orthorhombic CaBe(CO$_{3}$)$_{2}$ (C222$_{1}$), gap: HSE06, wavelength: 589, thickness: 500; r2SCAN meta-GGA; theoretical Kane energy at the minimum direct band gap: 0.12 eV